Calculated properties

amorphous InGaZnO4 (a-InGaZnO4), In atom (bonded to 6 O; 3.71 Å from the defect) at an O vacancy holding one H (charge +1; as H on metal; the missing O was bonded to 1 In, 1 Ga and 2 Zn; nearest metals Ga at 2.0 Å, Zn at 2.2 Å, Zn at 2.4 Å, In at 3.0 Å and Ga at 3.1 Å) | HSE06 on r²SCAN geometries (remark: such values missed their lab check, which had only other elements; a learned potential made the glass) | ¹¹⁵In C_Q -163 MHz
gas-phase ligand exchange SiCl4 + Al(N(CH3)2)3 → SiCl3N(CH3)2 + Al(N(CH3)2)2Cl | ωB97X-D3(BJ) | internuclear separation of the reacting Si–Cl bond in the first reactant 2.02 Å | MBO(Si–Cl) for the reacting bond in the first reactant 1.25 | Hirshfeld atomic charge on silicon in reactant 1 0.34 e | r(Al-N) for the reacting bond of reactant 2 1.78 Å | Mayer's bond order for the reacting aluminum-nitrogen bond in the second-listed reactant 1.11 | Hirshfeld charge on Al in the second reactant 0.58 e